{"compound": "Al(CH₃CH(CH₂)CH₃)Br₂* → AlBr₂* + CH₃CH(CH₂)CH₃* on the Al-terminated γ-TiAl(110) surface", "method": "RPBE//rev-vdW-DF2", "remark": "the saddle has no imaginary mode on a rigid slab", "Ea from the adsorbed reactant [eV]": 0.36, "TS energy vs. gas-phase reactant [eV]": -0.46}
{"compound": "the reaction Al(CH3)Cl* → Al(CH3)* + Cl* on Al/Ir-terminated IrAl(110)", "method": "rev-vdW-DF2", "remark": "this method missed its lab check", "Ea from the adsorbed reactant [eV]": 0.19}
{"compound": "CH₃C(C)CO* → CH₃CC* + CO* on Ru(0001)", "method": "r2SCAN+rVV10//rev-vdW-DF2", "remark": "the same calculation in rev-vdW-DF2 missed its lab check", "Ea from the adsorbed reactant [eV]": 0.82}
{"compound": "H transfer from adsorbed CH₂CCHC to the Ni/Si-terminated NiSi(010) surface (unit cell with b < a < c) to give CHCCHC* and H*", "method": "r2SCAN+rVV10//rev-vdW-DF2", "remark": "the same calculation in rev-vdW-DF2 missed its lab check; the surface itself rearranges", "Ea from the adsorbed reactant [eV]": 1.24}
{"compound": "Mo(C₆H₆)(NH₃)* → Mo(C₆H₆)(NH₂)* + H* on the Mo/N-terminated β-Mo₂N(001) surface", "method": "RPBE//rev-vdW-DF2", "remark": "close to its periodic image, so may depend on the cell's size", "Ea from the adsorbed reactant [eV]": 1.10}
{"compound": "the reaction CH3N(CH)CHCH(O)N(CH3)CH3* → CH3N(C)CHCH(O)N(CH3)CH3* + H* on Co(0001)", "method": "rev-vdW-DF2", "remark": "this method missed its lab check", "Ea from the adsorbed reactant [eV]": 0.42}
{"compound": "splitting of adsorbed SiI into iodine and silicon adatoms on the nickel-terminated (100) face of delta-phase Ni₂Si (axes chosen so that b < a < c)", "method": "RPBE//rev-vdW-DF2", "remark": "a bond is so stretched that an adsorbate may be little more than its pieces", "Ea from the adsorbed reactant [eV]": 0.18}
{"compound": "the reaction CH2C* → CH2* + C* on Co/Si-terminated CoSi(100)", "method": "r2SCAN+rVV10//rev-vdW-DF2", "remark": "the same calculation in rev-vdW-DF2 missed its lab check; the slab's lower magnetic state isn't used", "Ea from the adsorbed reactant [eV]": 1.91}
{"compound": "reaction AlH(Me-amd)* → AlH* + Me-amd* on Al-terminated θ-CuAl2(001)", "system": "Me-amd: N,N'-dimethylacetamidinate", "method": "RPBE//rev-vdW-DF2", "Ea from the adsorbed reactant [eV]": 0.26}
{"compound": "reaction Al(CH3)* → Al* + CH3* on Al/Ni-terminated NiAl(110) precovered with 12.8 Al per nm²", "system": "slab cell with a surface area of 0.94 nm²", "method": "optB88-vdW//rev-vdW-DF2", "remark": "the same calculation in rev-vdW-DF2 missed its lab check on clean surfaces' barriers", "Ea from the adsorbed reactant [eV]": 0.67, "ΔΔE_TS (covered − clean, each vs. gas phase) [eV]": -0.43}
{"compound": "the reaction Si(CH3)2* → SiCH3* + CH3* on Mo(110)", "method": "RPBE//rev-vdW-DF2", "Ea from the adsorbed reactant [eV]": 0.28}
{"compound": "dissociation of adsorbed SiH₂I₂ into SiH₂I* and I* on Si-terminated Mo₃Si(110)", "method": "r2SCAN+rVV10//rev-vdW-DF2", "remark": "the same calculation in rev-vdW-DF2 missed its lab check; it probably has a faster way to split", "Ea from the adsorbed reactant [eV]": 0.14, "TS energy vs. gas-phase reactant [eV]": -1.83}